cubic HfNbF6 [Fm-3m, No. 225], +0.5% biaxial strain in the (111) plane
functional: CHGNet 0.3.0 (machine-learned potential)
strain energy per atom: 0.066 meV atom⁻¹
direction-averaged in-plane stress σ_ip (positive for tension): 0.104 GPa

In5GaP3Sb3 [P3m1], -1.2% uniaxial strain along [0001]
functional: PBEsol
strain energy per atom: 1.170 meV atom⁻¹
axial stress under uniaxial loading (tensile positive): -1.073 GPa

CrIr3 [P63/mmc], +1.5% uniaxial strain along [0001]
functional: LDA
remark: doubtful
strain energy per atom: 5.577 meV atom⁻¹
axial stress under uniaxial loading (tensile positive): 9.210 GPa

rhombohedral ZrTi6Sn4 [R-3m, No. 166], -1% biaxial strain in the (0001) plane
functional: PET-MAD-S 1.6 (machine-learned potential)
strain energy per atom: 2.879 meV atom⁻¹
direction-averaged in-plane stress σ_ip (positive for tension): -2.447 GPa

Ca4Mg4Si3Ge [I4mm], +0.5% biaxial strain in the (001) plane
functional: SOGGA11
strain energy per atom: 0.213 meV atom⁻¹
direction-averaged in-plane stress σ_ip (positive for tension): 0.388 GPa

orthorhombic TaNb2VN4 [Pmm2, No. 25], +3% biaxial strain in the (001) plane
functional: r2SCAN+rVV10
strain energy per atom: 41.87 meV atom⁻¹
direction-averaged in-plane stress σ_ip (positive for tension): 20.90 GPa

PdSiTe [Pca21], +3% biaxial strain in the (100) plane
functional: PBEsol
strain energy per atom: 21.93 meV atom⁻¹
direction-averaged in-plane stress σ_ip (positive for tension): 5.498 GPa

orthorhombic ZnNi5 [Cmmm, No. 65], -1.5% uniaxial strain along [100]
functional: PET-OMat-S (machine-learned potential)
strain energy per atom: 0.986 meV atom⁻¹
axial stress under uniaxial loading (tensile positive): -1.844 GPa

tetragonal NbAs [I41md, No. 109], +2.25% shear strain between [001] and [110]
functional: HISS
strain energy per atom: 2.013 meV atom⁻¹
τ_shear: 1.874 GPa

trigonal CdHgSSe [P3m1, No. 156], -1.6% biaxial strain in the (0001) plane
functional: TPSS
strain energy per atom: 3.599 meV atom⁻¹
direction-averaged in-plane stress σ_ip (positive for tension): -1.257 GPa

rhombohedral Nb4GaC2 [R-3m, No. 166], -1% uniaxial strain along [11-20]
functional: PET-MAD-S 1.6 (machine-learned potential)
strain energy per atom: 1.260 meV atom⁻¹
axial stress under uniaxial loading (tensile positive): -2.711 GPa

monoclinic CuInBr4 [C2/m, No. 12], -2.4% biaxial strain in the (100) plane
functional: rev-vdW-DF2
strain energy per atom: 6.953 meV atom⁻¹
direction-averaged in-plane stress σ_ip (positive for tension): -1.715 GPa

orthorhombic MgRuIn [Amm2, No. 38], -3.6% biaxial strain in the (001) plane
functional: HSE06
strain energy per atom: 36.82 meV atom⁻¹
direction-averaged in-plane stress σ_ip (positive for tension): -10.07 GPa

tetragonal In4SbSe3 [I4/mmm, No. 139], +0.5% biaxial strain in the (001) plane
functional: PET-OMAD-S (machine-learned potential)
strain energy per atom: 0.442 meV atom⁻¹
direction-averaged in-plane stress σ_ip (positive for tension): 0.558 GPa

trigonal Ga2Al4AsBi5 [P3m1, No. 156], -2% biaxial strain in the (11-20) plane
functional: r2SCAN
strain energy per atom: 7.317 meV atom⁻¹
direction-averaged in-plane stress σ_ip (positive for tension): -2.000 GPa

cubic Mg6SnO8 [Fm-3m, No. 225], +0.75% biaxial strain in the (001) plane
functional: PBEsol
strain energy per atom: 0.768 meV atom⁻¹
direction-averaged in-plane stress σ_ip (positive for tension): 1.796 GPa